First-principles data

r2SCAN+rVV10 predicts that tetragonal (P42/nmc) HfO2 with Gd on 12.5% of the cation sites and compensating vacancies on 3.12% of the O sites (clamped to the polar phase's (111) plane at +2% biaxial strain, in its own lowest orientation, one quasi-random Hf28Gd4O62 cell) (remark: the tetragonal cell is distorted, and is tetragonal only on average) has a mean Gd charge state from Bader partitioning, positive for electron loss of 2.23 e, a mean Hf charge state from Bader partitioning, positive for electron loss of 2.73 e and a mean O charge state from Bader partitioning, positive for electron loss of -1.38 e.
PBEsol gives an interstitial F solute at the [001] Σ5 (310) symmetric tilt grain boundary in C1 NiSi2 (one solute atom per 0.92 nm²) (remark: not checked against measurements) an E_seg at the most stable site, relative to a bulk NiSi2 interstitial site (negative = bound) of -2.07 eV.
r2SCAN-D4//ωB97X-D3(BJ) gives the gas-phase abstraction NbBr5 + SiH3 → NbBr4 + SiH3Br (remark: the same calculation in ωB97M-V missed its lab check on transition metals' reaction enthalpies) a 298 K reaction enthalpy of -146.4 kJ/mol.
PBE0-D3(BJ) on r2SCAN+rVV10 geometries gives the reaction Si-O + H2 → Si-H + H-O of one molecule with one Si-O bond in Si27C18O45H54 model of porous organosilicate glass (SiCOH) with two methyls for every three silicon atoms (at one 1.63 Å bond picked as typical, with the attacked Si bonded to 3 O and 1 C, and the leaving O to 2 Si at an angle of 133° to the bond) (remark: not checked against measurements; the glass is a bond-switching model) an initial-state energy (molecule next to the bond) referenced to the free gas and the bare glass of -0.10 eV.